Calculated properties

| Crystal | Symmetry | System | Method | Result |
|---|---|---|---|---|
| GaInN2 | P3m1 | - | PBEsol+D3 | volume per atom 13.4 Å³/atom |
| FeS | - | sheet | r2SCAN | work function Φ 4.92 eV |